First-principles data

1. sublimation 1/2 Ga2(C2H6NO)2(Et)4(s) → GaC6H16NO(g) (C2H6NO has SMILES NCC[O-]), molecular crystal, SG P21/c, 2 f.u./primitive cell, hypothetical packing modeled on the Al analog: rev-vdW-DF2 (remark: this method missed its lab check on differences between like compounds) ΔZPE of sublimation -3.2 kJ mol⁻¹
2. Pb(C4H10NS)2(s) (C4H10NS = CN(C)CC[S-], SMILES), molecular crystal, P212121, Z = 4 (primitive cell): rev-vdW-DF2 (remark: this method missed its lab check on differences between like compounds) ΔZPE of sublimation -1.8 kJ mol⁻¹